First-principles data

[LAK on r2SCAN geometries] amorphous In-Zn oxide (In:Zn = 2:1), metal atom (of those within 4 Å) whose 1s level changes most at interstitial H (charge +1) (remark: such values missed their lab check; a learned potential made the glass; some sites include a lasting rearrangement of the glass): site-averaged magnitude of the ⁶⁷Zn NMR quadrupolar coupling C_Q (4 such Zn sites) = 16.4 MHz, smallest magnitude of C_Q = e²qQ/h for ⁶⁷Zn among 4 sites where the species is Zn = 12.0 MHz, largest absolute ⁶⁷Zn quadrupole coupling constant C_Q among 4 sites occupied by Zn = 20.6 MHz, 1σ scatter of absolute ⁶⁷Zn C_Q values over 4 sites occupied by Zn = 3.5 MHz
[r2SCAN] amorphous InGaZnO4 quenched at 3 K/ps, nearest metal to an H on metal at an O vacancy holding two H (charge 0) (remark: such values missed their lab check; a learned potential made the glass): site-averaged magnitude of the ⁶⁷Zn NMR quadrupolar coupling C_Q (4 such Zn sites) = 23.7 MHz, smallest magnitude of C_Q = e²qQ/h for ⁶⁷Zn among 4 sites where the species is Zn = 14.0 MHz, largest absolute ⁶⁷Zn quadrupole coupling constant C_Q among 4 sites occupied by Zn = 40.4 MHz, 1σ scatter of absolute ⁶⁷Zn C_Q values over 4 sites occupied by Zn = 11.6 MHz
[HSE06 on r2SCAN geometries] amorphous In-Ga-Zn oxide (In:Ga:Zn = 1:1:2), metal atom (of those within 4 Å) whose 1s level changes most at interstitial H (charge +1) (remark: such values missed their lab check; a learned potential made the glass; some sites include a lasting rearrangement of the glass): site-averaged magnitude of the ⁶⁷Zn NMR quadrupolar coupling C_Q (12 such Zn sites) = 22.7 MHz, smallest magnitude of C_Q = e²qQ/h for ⁶⁷Zn among 12 sites where the species is Zn = 12.9 MHz, largest absolute ⁶⁷Zn quadrupole coupling constant C_Q among 12 sites occupied by Zn = 50.6 MHz, 1σ scatter of absolute ⁶⁷Zn C_Q values over 12 sites occupied by Zn = 10.4 MHz